DFT results

low-cristobalite SiO2 (101) facet terminated by single silanols at 4.9/nm², C atom (in C2H6AlO3; bonded to 3 H and Al) of the adsorbed product of the step O-AlMe2* + O3 → O-AlMe(CH2-OOOH)* (earlier: AlMe3 monomer binds at O-H and loses Me as CH4), coverage 0.61 per nm² by HSE06 ΔSCF on r2SCAN+rVV10 geometries (remark: not checked against measurements; the product may have lower forms) -> C 1s photoelectron binding-energy shift ΔE_b, taking C bonded to 3 H and Al in gaseous (CH3)3Al as zero -0.06 eV
bare Ru(0001), C atom (in C8H8O2Ru; bonded to O and Ru, and to 3 Ru of the surface; one of 2 alike) of reacted tricarbonyl(1,3-cyclohexadiene)ruthenium (split into C8H8O2Ru (on Ru) and CO (on Ru)), coverage 0.99 per nm² by RPBE ΔSCF on r2SCAN+rVV10 geometries (remark: not checked against measurements; other products may be lower) -> core-level C 1s binding-energy shift (relative to C bonded to O and Ru in gaseous Ru(chd)(CO)3, after adding the adsorbate-free surface's work function) -2.62 eV
bare (100)-oriented silicon surface with asymmetric dimers in a primitive (2×2) pattern, C atom (in C2F3O2; bonded to 2 O and C, and to Si of the surface) of reacted CF3COOH (split into C2F3O2 (on Si) and H (on Si)), coverage 0.85 per nm² by r2SCAN ΔSCF on r2SCAN+rVV10 geometries (remark: not checked against measurements; other products may be lower) -> C 1s XPS chemical shift referenced to the C atom bonded to C and 2 O in the free CF3COOH molecule -4.31 eV, ΔBE_initial-state(C 1s) vs. C bonded to 2 O and C in CF3COOH(g) -0.78 eV, C 1s BE shift due to final-state effects (ref. C bound to 2 O and C in CF3COOH vapour) -3.53 eV
hydroxylated monoclinic HfO2(-111) surface (2.3 terminal OH/nm², 2.3 bridging OH/nm²), C atom (bonded to O and 2 C, and to O of the surface) of intact adsorbed acetylacetone (enol), coverage 0.76 per nm² by PBEsol ΔSCF on r2SCAN+rVV10 geometries (remark: not checked against measurements; at best metastable, as a reacted form is lower; a bond of the surface opens) -> ΔBE(C 1s) vs. C bound to O and 2 C in Hacac(g), with bonds of 1.31, 1.38 and 1.49 Å to heavy atoms -0.05 eV